DFT results

When the (100) Sr2Cu2CoO2S2 surface in I4/mmm (d_slab = 7.6 Å) is calculated with r2SCAN, the work function φ is 3.8 eV.
We ran PBEsol on the point defect Va_Nb^0 (next to 8 Nb) in TiNb3 in Fm-3m (32-atom supercell) and found that its DOS within ~0.4 eV of EF is 1.343 states/eV per atom.
We ran LDA on A15 Nb3Si in Pm-3n and found that its DOS within ~0.4 eV of EF is 1.096 states/eV per atom.
When BeCN2 in I-4m2 is calculated with r2SCAN, the volume per atom is 9 Å³/atom.
We ran HISS on the (10-11) CaMg2P2O8 surface in P-3 (d_slab = 7.7 Å) and found that its calculated direct band gap is 7.048 eV.
When TlInF3 in I4/mmm is calculated with HISS, the calculated direct band gap is 4.753 eV.
When La2NiCuO6 in R-3 is calculated with PET-OMat-S (machine-learned potential), the arithmetic mean of the Voigt and Reuss shear moduli is 55.84 GPa, the E_VRH is 148.3 GPa, the elastic stiffness constant C11 is 220.9 GPa, the elastic stiffness constant C12 is 113.1 GPa, the elastic stiffness constant C13 is 96.61 GPa and the elastic stiffness constant C33 is 241.6 GPa.
We ran HSE06 on the (110) CoPd2Al3 surface in P4/mmm (d_slab = 6.2 Å) (remark: doubtful) and found that its work function φ is 4.9 eV.